Computed values

thermal atomic layer deposition of HfSi on Si-terminated HfSi(210) (cell setting b < c < a) using Hf(N(CH3)2)4 followed by SiH4, doses: 10 Pa for 2 s then 100 Pa for 10 s, with 5 s purges / a mean-field microkinetic model on r²SCAN+rVV10//rev-vdW-DF2 (worse than guessing on published processes) (remark: this model missed its lab check; growth from the precursor alone may be false; the model has no sink for the precursor's carbon, so any that stays limits growth; saturation is unsure, as dense layers rebuild the surface; no growth of HfSi, with solid SiC favoured; that may be false, as this functional puts deposition too far uphill; not yet steady) / net Hf atom uptake per ALD cycle at 400 °C: 0.0056 atoms/nm² / net Si atom uptake per ALD cycle at 400 °C: 0.011 atoms/nm²